First-principles data

formula	symmetry	system	functional	result
LaO6SbSr2	P21/c, monoclinic	temperature: 1600	PET-MAD, by heating in classical dynamics	temperature of its mean structure's first change of symmetry in dynamics under a universal potential 1100 K
B4La2Rh5	Fmmm, orthorhombic	-	DFT (r2SCAN)	shear modulus 91 GPa; Young's modulus 234 GPa
CdTe3Zn2	Cc, monoclinic	-	r2SCAN+rVV10	volume 30.2 Å³/atom
PtSnSr	Pnma, orthorhombic	-	DFT (r2SCAN)	density 9.11 g/cm³; energy above competing phases -36 meV/atom; cohesive energy 4.49 eV/atom; states at Fermi level 0.38 per eV per atom